Calculated properties

an extra Pb atom in organosilicate glass (SiCOH) with CH2 as a quarter of its bridges, charge +2, mean over cells' lowest sites | r²SCAN (remark: the glass is a bond-switching model) | Bader charge of Pb: 1.53 e | net spin moment: 0.0 μB